| compound | symmetry | case | method | result |
|---|---|---|---|---|
| SrMgPd2Zn2 | P-3m1, trigonal | - | r2SCAN | ΔHf -0.6 eV/atom |
| WC | P2_1/m, monoclinic | - | LDA (VWN) | electronic DOS in a window of about ±0.4 eV centered on the Fermi energy 0.415 states/eV per atom |
| TlInCd2F4Cl2 | I4mm, tetragonal | at 4 GPa | r2SCAN | (V − V0)/V0 -7.417 % |
| B4P3N | Imm2 | +1% biaxial strain in the (010) plane | GLLB-SC | calculated energy gap 0.9 eV |
| K2ThSnSe4 | P2/m, monoclinic | - | HSE06 | calculated energy gap 1.8 eV |
| In2GeS | R-3m, rhombohedral | using the In2SiS cell parameters | r²SCAN+SOC | calculated energy gap 0.0 eV |
| VFeCoGa | F-43m, cubic | (001) plane strained biaxially by -0.8% | SCAN | net magnetization 0.3 μB/atom |
| NiPd4Al5 | P4/mmm, tetragonal | - | MS-PBEl | electronic DOS in a window of about ±0.2 eV centered on the Fermi energy 0.327 states/eV per atom |